Q: What does HSE06 + Boltzmann transport with a constant mean free path give for MgCu2-type Al2Ca (DFT-r2SCAN optimised crystal structure) (remark: not checked against measurements)?
A: The [ρ(B) − ρ(0)]/ρ(0) (orbital, B ⊥ J, mean of three axes, Bλ = 100 T nm) is 1.6 %, the [ρ(B) − ρ(0)]/ρ(0) (orbital, B ⊥ J, mean of three axes, Bλ = 1000 T nm) is 46 %, the orbital LMR at B × MFP = 100 T nm (mean of three axes) is 0.74 % and the orbital LMR at B × MFP = 1000 T nm (mean of three axes) is 14 %.

Q: What does r2SCAN ΔSCF on r2SCAN+rVV10 geometries give for a C atom (in a molecule with no bond to the surface; bonded to 3 H and O) of intact adsorbed Hf(MeCp)2Me(OMe) on α-cristobalite SiO2(101) with 4.9 single silanols per nm² (coverage 0.61 per nm²) (remark: its lab check passed, but had no case like this)?
A: The C 1s XPS binding energy referred to the vacuum level of the surface before adsorption and calibrated to a single measured peak is 291.57 eV.

Task: estimate the PBEsol + harmonic transition-state theory on rescaled r2SCAN geometries and vibrations result for interstitial fluorine (F_{i}) diffusion in NTi (space group Fm-3m, No. 225) (remark: not checked against measurements; most of the impurity would be trapped at vacancies, so a measured diffusivity would be lower).
Answer: log₁₀ D (D in m²/s) at 100 °C -21.7, log₁₀ D (D in m²/s) at 400 °C -14.7, log₁₀ D (D in m²/s) at 800 °C -11.4, diffusion E_a (local Arrhenius slope, 400 °C) 1.17 eV and log₁₀[D₀/(m² s⁻¹)] at 400 °C -5.9

Task: estimate the transition-state theory on r2SCAN-D4//PBE0-D3(BJ) result for the gas-phase reaction SnMe3(NEtMe) → SnHMe3 + MeN=CHMe (remark: not checked against measurements).
Answer: common logarithm of the unimolecular rate coefficient in the high-pressure limit (s⁻¹), 200 °C -11.5, common logarithm of the unimolecular rate coefficient in the high-pressure limit (s⁻¹), 300 °C -7.2 and common logarithm of the unimolecular rate coefficient in the high-pressure limit (s⁻¹), 400 °C -4.1

Task: estimate the ωB97M-V//r2SCAN+rVV10 result for the reaction Hf(NMe2)* + 3 F* → Hf vacancy + HfF3(NMe2)(g) at a top Hf atom (originally bonded to 5 F and 1 O) on amorphous HfO2 (6.7 F nm⁻²) (surface unit cell of 1.19 nm²) (remark: not checked against measurements; one patch of a glass that a learned potential made; the surface is metastable, as it has a lower form).
Answer: desorption energy (E_des) of the etch product 4.87 eV

Task: estimate the BEEF-vdW on rescaled rev-vdW-DF2 geometries result for F in place of one W atom in the top plane of the W(110) surface (F relaxes off the site) (remark: the same calculation in rev-vdW-DF2 missed its lab check on pure metals; metastable, as the impurity lies lower away from the site).
Answer: formation energy of substitutional F on the W site relative to HF(g) − 1/2 H2(g) and W(s) 0.16 eV and segregation energy E_seg with respect to the same type of site at a depth of 4.4 Å (negative if this site is favoured) -4.74 eV

Q: What does LDA give for a perovskite (BaTiO3)_8 cell with 1 Ba missing and Nb occupying 2 of the Ti positions (zero-stress geometry with Cm symmetry, lowest-energy atomic arrangement found, axes chosen so that a_pc ≤ b_pc ≤ c_pc) (remark: the same calculation in r2SCAN+rVV10 missed its lab check; the cell is polar, so this may be a frozen ferroelectric's response)?
A: The polar soft-mode frequency ω_SM along a is 80 cm-1, the soft-mode frequency (E ∥ b) is 80 cm-1, the c-axis soft-mode frequency is 121 cm-1, the Δε_soft/ε_ion along a is 0.25, the soft-mode fraction of the ionic dielectric constant along b is 0.25 and the relative weight of the soft mode in the phonon part of the permittivity (E ∥ c) is 0.40.

Q: What does r2SCAN + Boltzmann transport with a constant relaxation time give for RhTaTe4 (space group Pmn2_1, No. 31) (crystal structure from r²SCAN, cell edges a, b, c in order of increasing length) (remark: this method missed its lab check on Hall coefficients for a constant mean free path; without dispersion, so weakly bound layers or chains may lie too far apart; its Fermi surface is small, so slight doping could change this greatly; so anisotropic that a polycrystal's value can lie far from the mean)?
A: The ordinary Hall effect (OHE) coefficient in a weak a-axis magnetic field at 295 K (negative for electrons) is 333 ×10⁻¹⁰ m³/C, the weak-field ordinary Hall coefficient at 295 K with the magnetic field along the b axis is 141 ×10⁻¹⁰ m³/C, the ordinary weak-field Hall coefficient at 295 K with the field along the c axis (negative for electron-like carriers) is -47.3 ×10⁻¹⁰ m³/C and the orientationally averaged weak-field ordinary Hall coefficient at 295 K is 142 ×10⁻¹⁰ m³/C.

Q: What does transition-state theory on rev-vdW-DF2//r2SCAN+rVV10 give for the etch step CH3F(g) → CH3 (on 3 Ti) + F (on 3 Ti) (CH3F breaking its C-F bond) on clean (0001) surface of titanium (surface unit cell of 1.19 nm²) (remark: not checked against measurements; its electronic state is in doubt; r2SCAN+rVV10's magnetism here may be an artefact)?
A: The log10 of the rate in s⁻¹ at which a free site reacts over the barrier with the gas at 1 Torr, 600 °C is 4.7, the log10(k/s⁻¹) from the adsorbed state at 25 °C is 9.6, the log10(k/s⁻¹) from the adsorbed state at 250 °C is 11.1 and the log10(k/s⁻¹) from the adsorbed state at 600 °C is 11.9.

Q: What does ωB97X-D3(BJ) give for gaseous InMe(OH)2⁺ (doublet, cation of: dihydroxo(methyl)indium)?
A: The d(In–C) is 2.085 Å, the center-to-ligand In-O separation is 2.048 Å, the bond angle ∠(C–In–O) is 147 ° and the angle O-In-O is 66 °.

Task: estimate the PBEsol on rescaled r2SCAN geometries result for (111) cleavage with As replacing Rh atoms at the fracture plane in Rh (space group Fm-3m, No. 225) (Γ_As = 4.0 nm⁻² (1 per 4 primitive 2D cells), cell charge q = 0, cleaved between atomic planes spaced by 2.19 Å) (remark: not checked against measurements).
Answer: energy per unit cross-sectional area to cleave into two relaxed surfaces 4.05 J m-2

Q: What does LDA give for planar-constrained hexagonal h-Al0.75Sc0.25N with 16.7% of the cations replaced by Ga (lattice-matched in plane to wurtzite (0001), biaxially strained by 0%, one SQS supercell (Al28Sc12Ga8N48)) (remark: not checked against measurements)?
A: The a-axis lattice parameter is 3.207 Å and the cell length c is 4.494 Å.

Q: What does LAK on r2SCAN geometries give for an H atom (of a hydroxyl; nearest O at 0.988 and 1.91 Å; its O has Ga at 1.99 Å (which has 4 O), In at 2.24 Å (6 O), In at 2.25 Å (6 O)) at interstitial H (charge +1; as a hydroxyl; nearest metals In at 2.6 Å, Ga at 2.6 Å, In at 2.7 Å, Ga at 2.7 Å and Ga at 3.0 Å) in non-crystalline In–Ga–Zn oxide with [In]:[Ga]:[Zn] = 2:2:1 (remark: such values missed their lab check, which had only other elements; a learned potential made the glass)?
A: The C_Q(²H) is 0.230 MHz and the η_Q is 0.05.

Q: What does r2SCAN give for vanadium on the lanthanum site in A-La2O3 (lowest-energy configuration for each charge state) (remark: the supercell may bias an open shell's anisotropy; not checked against measurements)?
A: The sensitivity of the defect formation energy to biaxial tensile strain in the (001) plane, charge state +1, electron chemical potential at the VBM is 209 meV/%, the lowest slope of formation energy vs. tensile strain among defect orientations, uniaxial stress along [100], charge +1, Fermi level at the valence band maximum is 33 meV/% and the max. dE_f/dε over orientations (uniaxial stress ∥ [100], tensile ε > 0, q = +1, E_F = E_VBM) is 44 meV/%.

Q: What does HSE06 give for hydrogen in an interstitial position paired with a silicon monovacancy (H_{i}–V_{Si}) in 4H-CSi (space group P6_3mc, No. 186) (4H polytype, charge 0, spin 3/2, on the hexagonal site of Si, about C3v symmetry, nucleus: C with 1 H at 1.11 Å and 3 Si at 1.87 Å, 3.34 Å from the atom with the most spin) (remark: a state with opposed spins is lower; not HSE06's ground state)?
A: The isotropic HFCC for ¹³C is 6.99 MHz, the anisotropic ¹³C HFC A_aniso (A∥ = A_iso + 2A_aniso) is 1.64 MHz, the spin density integrated over the atom's Voronoi cell is 0.040 electrons, the local s-channel spin population (PAW-sphere projection) is 0.004 electrons and the net p-electron spin within the atom's projector augmented-wave sphere is 0.030 electrons.

Task: estimate the HSE06+rVV10 on r2SCAN+rVV10 geometries result for one Co atom on free-standing monolayer 1T-SnS2 with two S vacancies, one in each face and as close as they can be (where it lands, in a periodic sheet of 46 atoms).
Answer: HOMO energy referenced to vacuum at the atom-bearing face -6.11 eV and lowest unoccupied molecular orbital (LUMO) energy with respect to the vacuum on the atom's side of the sheet -4.96 eV

Q: What does r2SCAN+rVV10//rev-vdW-DF2 give for NBN adsorbed on the Mo(110) surface (remark: the same calculation in rev-vdW-DF2 missed its lab check)?
A: The E_form (ref. NH3(g), BH3(g), H2(g)) is -3.12 eV.

Q: What does LC-ωPBE-D3(BJ)/SMD//B3LYP-D4 with no outer waters give for the aqueous conversion of [BiCl2(H2O)6]⁺ (dodecahedral, singlet) to [BiCl2(H2O)3]⁺ (square pyramidal, singlet) (water in the balanced reaction taken as liquid) (remark: not checked against measurements)?
A: The ΔG° at 25 °C is -14.3 kJ mol⁻¹.

Q: What does a collision-limit estimate on PBE0-D3(BJ) give for the gas-phase reaction PMe2(NEtMe) → PMe2 + NEtMe (remark: not checked against measurements)?
A: The upper bound on log10(k∞/s⁻¹) at 200 °C is -10.2, the upper bound on log10(k∞/s⁻¹) at 300 °C is -5.0 and the upper bound on log10(k∞/s⁻¹) at 400 °C is -1.3.

Task: estimate the r2SCAN+rVV10//rev-vdW-DF2 result for the reaction OH* → H* + O* on Si-terminated C54-TiSi2(111) (remark: not checked against measurements).
Answer: ΔE_rxn (species adsorbed separately) -0.51 eV

Q: What does r2SCAN+rVV10 give for In-doped wurtzite AlN (8.33% of cations replaced), dopants in full columns along [0001] (unstressed, Al44In4N48 simulation cell, collective (uniform) polarization switching through a layered hexagonal intermediate structure) (remark: not checked against measurements)?
A: The polarization reversal barrier is 289.5 meV per formula unit, the relative energy of the reversed state (initial state = 0, dopants not redistributed) is 0.0 meV per formula unit and the spontaneous polarization P_s (half the switched charge along c) is 132.6 μC cm⁻².

Q: What does harmonic transition-state theory on optB88-vdW//rev-vdW-DF2 give for the reaction Ru(PF3)3* → Ru(PF3)2* + PF3* on Al-terminated RuAl(100) (remark: the same calculation in rev-vdW-DF2 missed its lab check on barriers; an adsorbate has partly split; the barrier may be too low, as DFT didn't follow the whole path)?
A: The log10 of the reverse reaction rate per site in s⁻¹ at unit coverages and 300 °C is -0.4.

Task: estimate the LDA result for AlN (wurtzite), O content 6.25% of anion sites, compensating cation vacancies 2.08% of cation sites (Al47N45O3 cell, film with (0001) orientation at +3% equibiaxial strain) (remark: the same calculation in r2SCAN+rVV10 missed its lab check).
Answer: ε∞ (E ⊥ c) 4.43 and ε∞ (E ∥ c) 4.58

Q: What does scalar-relativistic ωB97M-V give for an isolated pair of neutral Ti and Y atoms (lowest electronic state found, relative to the separate atoms) (remark: not checked against measurements)?
A: The two-body interaction energy at 1.2 Å separation is 51.11 eV, the two-body interaction energy at 1.3 Å separation is 32.87 eV, the two-body interaction energy at 1.4 Å separation is 20.91 eV, the two-body interaction energy at 1.5 Å separation is 12.90 eV, the two-body interaction energy at 1.6 Å separation is 7.695 eV and the two-body interaction energy at 1.8 Å separation is 2.452 eV.